compound; space group; case; functional; remark; result
Ru3V; Pm-3m; -; LDA; doubtful: it includes the strain energy of another functional's geometry; formation energy -0.06 eV per atom
C6Br6; P21/c; -; r²SCAN+D4; -; electron effective mass 0.75 electron masses
Cu5NiCo; Cm; -; PET-OMat-S (machine-learned potential); -; lowest optical phonon at the zone centre (negative if imaginary) 112.8 cm⁻¹
In4AgCu2; R-3m; -; MACE-MPA-0 (machine-learned potential); without LO-TO splitting; highest zone-center phonon 163 cm⁻¹
PbMgAsO4F; C2/c; on the lattice of CaMgAsO4F; PBEsol; -; hole mass (harmonic mean over directions) 1.506 m_e
Ag2ScAsS4; P2/m; -; LDA; doubtful: it includes the strain energy of another functional's geometry; formation energy -0.70 eV per atom
Sr2YTaO6; P21/c; -; PBEsol; -; electron effective mass 0.74 electron masses
AlGa4BAs6; P3m1; (11-20) biaxial strain, ε = +2%; vdW-DF2; -; volume 24.6 Å³ per atom